First-principles data

| Crystal | Symmetry | Case | Theory | Interstitial nitrogen binding energy [eV] | Relaxation volume Ω_rel of an interstitial nitrogen atom [Å^3] | Change in total magnetization of the cell upon insertion of one N atom [μ_B] |
|---|---|---|---|---|---|---|
| tetragonal CaMg₄Au₂ | P4₂/mnm, no. 136 | N interstitial defect | r²SCAN | 0.28 | 4.3 | 0.00 |